Nb₃Mo₃N₄ [P4mm, No. 99] by PET-OMat-S (machine-learned potential) => volume 11.9 Å³/atom
CuAuZnSiSe₄ [I4̄, No. 82] by BEEF-vdW => volume 23.8 Å³/atom
MgCaO₂ [R3̄m, No. 166] by HSE06+BSE => refractive index at 589 nm with excitons 1.909
Ta₅MoPt₂ [P4̄m2, No. 115] by PET-MAD-S 1.6 (machine-learned potential) => bulk modulus 195 GPa
silver phosphate [P3̄m1, No. 164], +1% [112̄0] uniaxial strain by r2SCAN meta-GGA => energy relative to the unstrained cell 0.290 meV/atom, uniaxial stress, positive in tension 0.675 GPa
pyrite-type silica [Pa3̄, No. 205] by HSE06 hybrid DFT => calculated band gap 6.64 eV; vs observed: SiO2 (hexagonal, P3121): band gap 8.9 eV (direct)
La4NiPt3Si4 [C2] by MACE-MPA-0 (machine-learned potential) => shear modulus (Hill average) 29.21 GPa, Young's modulus (Hill average) 78.50 GPa, highest zone-centre vibration of the computed cell 292.4 cm⁻¹, energy of mixing from LaNiSi and LaPtSi in the I41md structure 1.036 meV/atom, Poisson's ratio (Hill average) 0.344, longitudinal speed of sound in a polycrystal 3.863 km/s
CaCdZn₅Se₇ [R3m, No. 160] by TASK => calculated smallest direct gap 2.714 eV
MgNi₂Cu₃ [P6/mmm, No. 191] by EAM (force field) => bulk modulus 134 GPa
YMnPb [P6₃/mmc, No. 194], lattice fixed to that of ScMnPb by r²SCAN+rVV10 => density of states within about 0.2 eV of the Fermi level 0.715 states/eV per atom, spin polarisation near the Fermi level -44.36 %, largest spin moment on one atom 3.834 μB
C₂GeSi₂ [R3̄m, No. 166] by HSE06 hybrid DFT => density of states within about 0.2 eV of the Fermi level 0.138 states/eV per atom
ZnC4H4O4 [C2] by optB86b-vdW => calculated smallest direct gap 5.194 eV